DFT results

* InAl₃N₄ (Cm, no. 8): r2SCAN volume 11.6 Å³/atom
* HfSnO₄ (Cmmm, no. 65): r2SCAN, under hydrostatic pressure bulk modulus under hydrostatic pressure 214 GPa